Calculations on an In atom (bonded to 6 O; 3.55 Å from the defect) at interstitial H (charge -1; as H on metal; nearest metals In at 1.9 Å, In at 1.9 Å, In at 3.1 Å, In at 3.3 Å and Zn at 3.4 Å) in indium zinc oxide (amorphous, 5 In per 1 Zn) with HSE06 on r²SCAN geometries (remark: such values missed their lab check, which had only other elements; a learned potential made the glass; usually not the lowest form at this charge) yield a ¹¹⁵In quadrupolar coupling constant C_Q of -282 MHz.
With TASK on r²SCAN geometries, we obtain for Zn2SnO4 (P4122) with Ti on 25% of the Sn sites (3.1×10²¹ cm⁻³) (periodic array of neutral dopants, at the undoped r2SCAN lattice, no spin-orbit coupling) (remark: not checked against measurements) a doping shift ΔEv of the lowest-energy component of the split VB edge of -0.013 eV, a spectral weight w of the lowest-lying state split from the VB edge of 63 %, a valence band edge shift due to doping (second split component from the bottom) of 0.032 eV and a VBM spectral weight (second split component from the bottom) of 33 %.
Calculations on an O atom (bonded to C, and to Al of the surface) of intact adsorbed HCHO on clean (0001)-oriented α-Al2O3 surface (at a coverage of 0.73/nm²) with r²SCAN ΔSCF on r²SCAN+rVV10 geometries (remark: not checked against measurements) yield an EB(O 1s) − EB(O 1s, O bonded to C in HCHO gas) of -3.28 eV, an O 1s CLS in the initial-state approximation, relative to O bonded to C in isolated HCHO molecules of -1.70 eV and a final-state term of ΔBE(O 1s) vs. gas-phase HCHO (reference O bonded to C) of -1.58 eV.
With DFT-r2SCAN, we obtain for Co_N in tetragonal NW2 [No. 141] a QTAIM atomic charge q(Co) of -0.92 e, a magnetic moment on the Co atom of 0 Bohr magnetons, a relaxation volume of 10.8 Å3, a shortest cobalt-tungsten distance of 2.16 angstrom and a shortest cobalt-nitrogen distance of 2.80 angstrom.
With r²SCAN+rVV10//rev-vdW-DF2, we obtain for the reaction Me-amd* → CH3NC(CH3)NCH2* + H* on Al/Cu-terminated η2-CuAl(001) (axes b < c < a) (Me-amd: N,N'-dimethylacetamidinate) (remark: not checked against measurements) a reaction energy for separately adsorbed reactants and products of 0.35 eV.
With r²SCAN ΔSCF on r²SCAN+rVV10 geometries, we obtain for an O atom (in CH4GaO; bonded to H and Ga, and to Ga of the surface; accepting an H bond from O) of the adsorbed product of the step O-GaMe2* + H2O → O-GaMe(OH)* + CH4 (earlier: GaMe3 binds at O-H and loses Me as CH4) on hydroxylated β-Ga2O3(010), with 5.8 terminal OH and 5.8 bridging OH per nm² (coverage 0.73 per nm²) (remark: not checked against measurements; the product may have lower forms) a XPS chemical shift of O 1s vs. O bonded to 2 H in H2O(g) of -2.61 eV, an initial-state part of BE(O 1s) − BE(1s of O bonded to 2 H in H2O gas) of 0.50 eV and a screening contribution to the O 1s binding energy shift with respect to O bound to 2 H atoms in gaseous H2O of -3.11 eV.
Calculations on TiI4(a) → TiI3(a) + I(a) on Al-terminated Al3Ti(110) predosed to a coverage of 17.9 Ti atoms/nm² (slab cell with a surface area of 1.4 nm²) with optB88-vdW//rev-vdW-DF2 (remark: the same calculation in rev-vdW-DF2 missed its lab check on clean surfaces' barriers; the program warned about an electronic state) yield an energy of the activated complex relative to the reactant in the gas phase of -7.01 eV and a ΔEa,app (covered − clean), with gas-phase reference states of -4.68 eV.
Calculations on Ge_Te in zinc-blende CdTe (Δμi = 0 for all elements, relative to the elemental phases) with DFT-HSE06 (remark: not checked against measurements) yield a defect formation energy E^f for a mid-gap Fermi level of 3.35 eV, a defect charge state q (EF at midgap) of -1 e, a formation energy in the +4 charge state with the Fermi level at the valence band maximum of 2.37 eV, a formation energy in the +2 charge state with the Fermi level at the valence band maximum of 2.51 eV, a formation energy in the 0 charge state with the Fermi level at the valence band maximum of 3.40 eV and a formation energy in the -1 charge state with the Fermi level at the valence band maximum of 4.14 eV.
Calculations on the aqueous-phase ligand substitution step [Ge(OH)6]²⁻ + C6H6O ⇄ [Ge(C6H5O)(OH)5]²⁻ + H2O (ligand, in any protonation state: phenolate) with PBE0-D3(BJ)/SMD//B3LYP-D4 with no outer waters (remark: not checked against measurements, and ωB97M-V/SMD's mean absolute error on binding constants is 9.3 log units) yield a decadic logarithm of Keq at 25 °C of 0.5.
With DFT-r2SCAN, we obtain for an O vacancy close to the o-HfO2(100)/a-SiO2 heterointerface (2.1 Å into the amorphous SiO2 from interface 2, at a site bonded to 2 Si, Fermi level at the VBM of orthorhombic HfO2, against O2 molecules) (remark: one site in one model; not checked against measurements) a defect formation energy E_f for q = +1 of 5.37 eV and a defect formation energy E_f for q = 0 of 5.27 eV.
With DFT-HSE06, we obtain for La_Hf–H_i in ordered Hf0.5Zr0.5O2 [No. 7] (polar orthorhombic phase, Hf and Zr in alternate (001) planes, charge -1, spin 1/2, about C1 symmetry, nucleus: O with 2 Zr at 2.11 to 2.30 Å and 2 Hf at 2.13 to 2.20 Å, 2.3 Å from the atom with the most spin) (remark: this charge is never the stable one) a principal component of A(¹⁷O) with the smallest absolute value of -3.61 MHz, an oxygen-17 hyperfine interaction tensor eigenvalue with the middle absolute value of -3.98 MHz, a ¹⁷O principal hyperfine coupling constant (largest in magnitude) of -13.3 MHz and a core-polarization contribution to the ¹⁷O isotropic hyperfine coupling constant of 1.66 MHz.
Calculations on a Zn atom (bonded to 5 O; to 4 O without the defect; 3.53 Å from the defect) at an O vacancy holding one H (charge +1; as H on metal; the missing O was bonded to 2 Ga and 1 Zn; nearest metals Ga at 1.8 Å, Zn at 2.0 Å, Ga at 2.8 Å, Zn at 3.3 Å and Ga at 3.5 Å) in amorphous multicomponent oxide with In, Ga and Zn cations in a mole ratio of 1:3:2 with DFT-r2SCAN (remark: not checked against measurements; a learned potential made the glass; includes a lasting rearrangement of the glass; without the cell's charged background, about 0.2 eV higher per unit of positive charge; with the core hole its sign may differ) yield an initial-state ΔBE(Zn 1s) vs. the Zn mean in the defect-free film of 0.34 eV and a Zn 1s BE shift (initial state only, same atom, defective minus pristine) of 0.15 eV.
With DFT-r2SCAN, we obtain for monoclinic (P21/c) Hf0.5Zr0.5O2 with Ba on 6.25% of the cation sites and W on 6.25% of the cation sites (stress-free, one quasi-random Hf14Zr14Ba2W2O64 cell) (remark: not checked against measurements) a total energy relative to the ferroelectric orthorhombic phase (Pca21) of -39.6 meV per formula unit.
Calculations on a surface F atom (bonded to Hf, and to Al of the adsorbate; 2.2 Å below the adsorbate-free surface's top heavy atom) beside intact adsorbed AlCl3 on a-HfO2 (6.7 F/nm²) (at a coverage of 0.84/nm²) with PBEsol ΔSCF on r²SCAN+rVV10 geometries (remark: its lab check passed, but had no case like this; one small patch, and a learned potential made the glass; the surface is metastable, as it has a lower form) yield a binding energy Eb of the fluorine 1s level with respect to the vacuum level of the surface without adsorbates (calibrated to one measured line) of 692.32 eV.
With DFT-PBEsol, we obtain for the band of the antisymmetric C-H stretch of CH3 bonded to N (the lower in wavenumber of 2 such; 4 modes per cell) at the reacting site after the step O-SiMe3* + SiH(NMe2)3 → O-SiH(NMe2)2* + SiMe3(NMe2) (earlier: SiMe3(NMe2) binds at O-H and loses NMe2 as HNMe2) on hydroxylated (101) face of α-cristobalite SiO2 with 4.9 OH nm⁻² present as single silanols (1.6 nm² per periodic cell) (remark: not checked against measurements; the product may have lower forms) an infrared band strength per cell for out-of-plane polarisation of 40 km/mol.
Calculations on a single SnSe2 sheet placed on a single polar sheet of CuBiP2Se6 (√3×√3 on 1×1, rotated 30°, polar layer strained to match, dipole switched from pointing away from SnSe2 to pointing toward it) with HSE06-D3(BJ) on r²SCAN+rVV10 geometries (remark: not checked against measurements; probably too large, from the D3 term) yield a ΔE per unit area of -1.81 meV/Å².
Calculations on the gas-phase dissociation Pt(C2Me2)(CO)2 → Pt(CO)2 + MeC≡CMe (C2Me2: 2-butyne) with B2GP-PLYP-D3(BJ)//ωB97X-D3(BJ) (remark: not checked against measurements) yield a BDE(0 K) of 1.31 eV.
With B2GP-PLYP-D3(BJ)//ωB97X-D3(BJ), we obtain for the gas-phase dissociative electron attachment e⁻ + WCl5(NMe3) → WCl4(NMe3) + Cl⁻ (remark: not checked against measurements) a reaction threshold energy from thermochemistry at 0 K of -0.87 eV.
Calculations on Ir_i in β-N4Si3 [No. 176] (charge +2, spin 1/2, about Ci symmetry, nucleus: Ir with 6 N at 2.26 to 2.54 Å, part of the defect and with the most spin) with DD-PBE0 on HSE06 geometries (remark: transition-metal guests' couplings missed their lab check; much of the isotropic part may be the PAW potential's error; the PAW potential made test molecules' isotropic parts too large; the orbital term is left out, and may be large; the isotropic part lacks core polarization) yield a ¹⁹³Ir isotropic hyperfine coupling constant A_iso of 4.23 MHz.
Calculations on a self-supporting film (orientation (001), thickness 1.11 nm) of orthorhombic NiSi [No. 62] (conduction along [010] at 300 K, slab of 16 atomic layers cleaved to leave Si 0.59 Å above the underlying Ni plane on each face, ordered array of 5.9 F adatoms per nm² on the upper face) with PBEsol on rescaled r²SCAN geometries (remark: not checked against measurements) yield a width-normalized ballistic conductance of 8.39 G₀/nm, a specific ballistic conductance Gb/A of 0.585 ×10¹⁵ S/m², a ballistic conductance per unit area relative to bulk of 1.01, a bulk-normalized conductivity (CRTA, same τ as bulk) of 0.822 and a ballistic conductance ratio G/G_clean (same crystallographic direction) of 1.06.
Calculations on the aqueous cleavage of the Si-Si bond of SiH(OSiH3)(SiH3)-SiH3 (a cluster model of silicon's native oxide) by HF2⁻ with NH4⁺ (3 further explicit waters, etchant at 1 mol/L, its parts already together, associative path) with LC-ωPBE-D3(BJ)/SMD//B3LYP-D4 (remark: this method missed its lab check) yield a Gibbs energy change ΔG for forming the prereaction complex from the separated reactants at 25 °C of 34.9 kJ/mol, a ΔG(separated reactants → TS1) for Si-F formation with 2 H transfers at 25 °C of 45.8 kJ/mol, a relative Gibbs energy of intermediate 1 (adduct, 25 °C, separated reactants = 0) of 39.7 kJ/mol, a relative Gibbs energy of TS2 (Si-Si cleavage, 25 °C, separated reactants = 0) of 96.5 kJ/mol, a ΔG(IM2) relative to isolated reactants (bond cleaved, new group on central atom, T = 25 °C) of 88.8 kJ/mol and a free energy of TS3 with respect to the isolated reactants at 25 °C for Si–F bond formation with 3 hydrogen transfers of 92.4 kJ/mol.
With RPBE on rescaled r²SCAN geometries, we obtain for an excess chlorine atom in a-TiSi (mean across simulation boxes, uncorrected for zero-point motion) (remark: not checked against measurements; a site's energy may be too low, if the glass itself settled; a most stable site has a host atom moved to another place, and a lower one may have been missed; a learned potential made the glass) a solution energy per atom at the most stable site relative to Cl2 gas of 0.04 eV.
Calculations on Pt_Si–Sn_Si in Si-I (charge +1, spin 1/2, about Cs symmetry, nucleus: Pt with 3 Si at 2.34 to 2.35 Å and 1 Sn at 2.59 Å, part of the defect, 2.35 Å from the atom with the most spin) with PBEsol on HSE06 geometries (remark: transition-metal guests' couplings missed their lab check; the orbital term is left out, and may be large) yield a b(¹⁹⁵Pt) (A∥ = a_iso + 2b) of 198 MHz.
With RPBE//rev-vdW-DF2, we obtain for the reaction CH2C(CH2)NC* → CH2CCH2* + CN* on Ni-terminated δ-Ni2Si(100) (axes b < a < c) precovered with 8.6 SiCl per nm² (slab cell with a surface area of 1.05 nm²) (remark: the layer has a lower arrangement that the search missed; the layer rearranges into a higher form than its reference, and a lower one may exist) a reaction barrier measured from the adsorbed reactant of 2.43 eV.
With harmonic transition-state theory on rev-vdW-DF2, we obtain for Ru(PF3)2* → Ru(PF3)* + PF3* on Si-precovered (14.4 nm⁻²) Ru/Si-terminated CsCl-type RuSi(110) (slab cell with a surface area of 0.97 nm²) (remark: this method missed its lab check on clean surfaces' barriers; the surface itself rearranges; the layer rearranges into a higher form than its reference, and a lower one may exist; the barrier may be too high, as the path starts above the reactants' lowest state) a 200 °C forward rate constant, log10(k/s⁻¹) of -3.0, a 300 °C forward rate constant, log10(k/s⁻¹) of 0.0 and a 400 °C forward rate constant, log10(k/s⁻¹) of 2.1.
With DFT-HSE06, we obtain for an O atom (bonded to 1 H at 0.99 Å, 2 Zn at 2.00 to 2.09 Å and 1 In at 2.21 Å; bonded to the added H; 3.4 Å into the amorphous InGaZnO4 from the interface) at interstitial H (charge +1; 2.5 Å into the amorphous InGaZnO4 from the interface) in a stack of amorphous SiO2 on amorphous InGaZnO4 (remark: one small model of the interface) an IAO partial charge on O in the ground state of -0.98 e.
With ωB97M-V/C-PCM//B3LYP-D4, we obtain for the OH⁻/N(CH3)4⁺ etching of the Ge-H bond of the GeH2(SiH3)-H cluster (model for SiGe) in water (1 M pre-complexed etchant, +3 explicit H2O, associative route, alternative to the lowest route found) (remark: this method missed its lab check; ωB97M-V's barriers for Ge and SiGe are far above those from measured etch rates) a ΔG‡(25 °C, largest rise from reactants or any earlier minimum) of 124.5 kJ/mol.
Calculations on Rh_Ti in rutile O2Ti (charge +2, spin 3/2, about C2 symmetry, nucleus: O with 1 Rh at 1.82 Å and 2 Ti at 2.19 to 2.20 Å, 1.82 Å from the atom with the most spin, mean of 2 alike) with r²SCAN on HSE06 geometries (remark: the ground state is unsure; in a test radical the isotropic part was over 25% off the all-electron value) yield an isotropic ¹⁷O HFCC of -20.5 MHz and an anisotropic ¹⁷O hyperfine coupling constant b (A∥ = a + 2b) of -15.6 MHz.
With DFT-r2SCAN, we obtain for N on C's site next to a vacancy of Si in 4H-SiC [P63mc] (on the hexagonal site of C and the quasi-cubic site of Si, net spin 1 μB at charge -2 and 0 μB at charge -3) a total mass-weighted distortion ΔQ (-2/-3) of 0.69 amu^½ Å and a maximum atomic displacement between charge states -2 and -3 of 0.06 angstrom.
Calculations on Re cluster with 4 atoms on Co(0001) (without surface reaction) with RPBE (remark: the same calculation in r2SCAN+rVV10 missed its lab check) yield a ΔE(upright or heaped − flat-lying) of 1.64 eV.
With DFT-r2SCAN, we obtain for a free-standing wire, 0.49 nm across and running along [2-1-10], of trigonal Al3Pt2 [No. 164] (modeled as a periodic Al3Pt2 cell of 5 atoms) a broken-bond fraction of the ideal bulk-truncated structure (bulk bonds ≤ 3.09 Å) of 50 % and a ratio of undercoordinated to total atoms Nuc/N_tot for the ideal bulk truncation of 100 %.
Calculations on CH2CH2OH adsorbed on the Mo(110) surface with 2.3 preadsorbed Cp ligands per nm² (slab cell with a surface area of 1.75 nm²) with rev-vdW-DF2 (remark: this method missed its lab check on clean surfaces) yield a formation energy w.r.t. CH4(g) + H2O(g) + H2(g) of 1.22 eV.